{"compound": "low-density amorphous InGaZnO4 (4.75 g/cm³)", "system": "O atom (of a hydroxyl; neighbours Ga at 1.91 Å (which has 4 O), Zn at 1.93 Å (3 O); H at 0.994 Å; 0.99 Å from the defect) at two interstitial H from a split H2 (charge 0; as one H on metal and a hydroxyl; the metals nearest to either H are Zn at 1.6 Å, Ga at 2.5 Å, Zn at 2.5 Å, Ga at 3.2 Å and In at 3.7 Å)", "method": "r²SCAN", "remark": "such values missed their lab check; a learned potential made the glass", "¹⁷O quadrupolar coupling constant C_Q [MHz]": 6.02, "EFG asymmetry parameter η": 0.71}
{"compound": "unfunctionalized ZrN(100)", "system": "ordered monolayer of the amine C18H39N (R-NH2 → RNH2*, R = octadecyl), coverage 3.18 molecules nm⁻², 1 per surface cell", "method": "r2SCAN+rVV10 on rev-vdW-DF2 geometries", "remark": "this kind of calculation missed its lab check; such changes were mostly too negative", "work function change upon coating [eV]": -1.01}
{"compound": "RhCl(CO)2(ads) → RhCl(CO)(ads) + CO(ads) on Al-covered Rh(111), initial Al coverage 11.9 atoms nm⁻²", "system": "supercell area of 1.01 nm²", "method": "r2SCAN+rVV10//rev-vdW-DF2", "remark": "the same calculation in rev-vdW-DF2 missed its lab check on clean surfaces' barriers; the search may have missed a lower arrangement of the layer; the slab's lower magnetic state isn't used", "energy of the activated complex relative to the reactant in the gas phase [eV]": -3.73, "change in transition-state energy from the clean surface, with both energies relative to the gas [eV]": 0.09}
{"compound": "F_N in the TiN(001)/m-HfO2(010)/TiN(001) stack with 7.5 excess O per nm²", "system": "interface 1, electrode-side interfacial plane, coordination 5 Ti, 9.4×10^13 cm^-2", "method": "PBEsol", "remark": "one site in one model", "charge state of the F atom by Bader charge partitioning [e]": -0.80}